- TiNa2Cl4 [Pbam, #55]: DFT (PBE) density 2.43 g/cm³, energy above competing phases 86 meV/atom, cohesive energy 3.52 eV/atom
- Ni3Fe2TeO9 [P63cm]: r2SCAN meta-GGA density 6.08 g/cm³, energy above competing phases 59 meV/atom, cohesive energy 4.70 eV/atom
- V3Mn3Ni2O12 [R3, #146]: r2SCAN+rVV10 density 5.32 g/cm³, energy above competing phases 39 meV/atom, cohesive energy 5.63 eV/atom, states at Fermi level 0.34 per eV per atom
- CrLi3I6 [C2/m, #12]: r2SCAN+rVV10 density 4.64 g/cm³, energy above competing phases 32 meV/atom, cohesive energy 2.78 eV/atom
- Rb3BP2 [C2/c, #15]: r2SCAN meta-GGA density 2.79 g/cm³, energy above competing phases -134 meV/atom, cohesive energy 3.08 eV/atom
- NiTm2As2 [P63/mmc, #194]: DFT (PBE) density 9.06 g/cm³, energy above competing phases 10 meV/atom, states at Fermi level 0.27 per eV per atom
- Ir3ThSi2 [P6/mmm, #191]: r2SCAN meta-GGA density 14.40 g/cm³, energy above competing phases 55 meV/atom, cohesive energy 7.11 eV/atom, states at Fermi level 0.30 per eV per atom
- NbPtAl [Pnma]: r2SCAN meta-GGA density 10.97 g/cm³, energy above competing phases 55 meV/atom, cohesive energy 5.99 eV/atom, states at Fermi level 0.28 per eV per atom
- TiMnAgBr6 [P312, #149]: r2SCAN+U+rVV10 density 4.76 g/cm³, energy above competing phases 24 meV/atom
- In5LiSe8 [P-42m, #111]: r2SCAN meta-GGA density 4.99 g/cm³, energy above competing phases 3 meV/atom, cohesive energy 3.20 eV/atom
- Zr2SrBaO6 [Pmc21, #26]: r2SCAN meta-GGA density 5.80 g/cm³, energy above competing phases 11 meV/atom, cohesive energy 6.81 eV/atom
- Ir2CaNaAs2 [P21, #4], spin-unpolarized: r2SCAN meta-GGA density 7.86 g/cm³, cohesive energy 4.43 eV/atom, states at Fermi level 0.34 per eV per atom
- CsGaGeO4 [P63]: r2SCAN+rVV10 density 4.68 g/cm³, energy above competing phases 20 meV/atom, cohesive energy 4.79 eV/atom
- γ-GaSe [R3m]: rev-vdW-DF2 density 4.93 g/cm³, energy above competing phases -68 meV/atom; vs observed: GaSe (phase not stated): density 5.03 g/cm³ (298 K)
- CaRbAs [P4/nmm, #129]: r2SCAN meta-GGA density 3.16 g/cm³
- In3Ir3U3H2 [P-62m, #189]: r2SCAN meta-GGA density 13.69 g/cm³, cohesive energy 5.01 eV/atom, states at Fermi level 0.694 per eV per atom